DFT results

| crystal | symmetry | case | theory | result |
|---|---|---|---|---|
| LaScAu | P4/nmm, #129 | (113) slab | r2SCAN+rVV10 | work function 3.20 eV |
| Sr4In2N | I41/amd, #141 | (100) slab | RPBE | adsorption energy of N by RPBE -0.21 eV |
| Li4Zr3O8 | P2/c, #13 | - | r2SCAN | density 4.39 g/cm³; energy above competing phases 52 meV/atom; cohesive energy 6.14 eV/atom |
| alpha-LiNbWO6 | - | - | HSE06 | formation energy -2.41 eV per atom |
| TaPd5 | C2/m, #12 | - | r2SCAN | shear modulus 80 GPa; Young's modulus 213 GPa |
| Rb2AgTaS4 | Fddd, #70 | - | an optimally tuned hybrid (PBE-based) | tuned share of exact exchange at short range 29.4 %; spread of the Wannier function that it's tuned on 2.25 Å² |
| La3HgO2 | Immm, #71 | - | r2SCAN | bulk modulus 83 GPa |
| Hg5I2 | C2/m, #12 | - | r2SCAN | volume 33.4 Å³ per atom |